Within PBEsol, O4SbSn (I-4m2) is found to have a cell volume per atom of 15 Å3/atom.